trigonal Zr6CuTe2 in P31m, trigonal, Se_Te, 1 in 12 / PET-OMat-S (machine-learned potential) / energy of substitution: -0.4 eV
monoclinic Ba3Ag4Sn2 in C2/m, monoclinic, (010) facet, 4.8 Å film / HISS / vacuum work function: 2.8 eV
orthorhombic Mg2Rh3Si in Cmmm, orthorhombic, (010) facet, 12.7 Å film / HSE06 hybrid DFT (remark: doubtful: it includes the strain energy of another functional's geometry) / γ_surf: 1.9 J m⁻²
monoclinic ordered Hf0.5Ti0.5Se1.5Te0.5 in P21/m, monoclinic, Nb_Ti, 1 in 4 / rVV10 / average DOS within approximately ±0.4 eV of the Fermi level: 0.466 states/eV per atom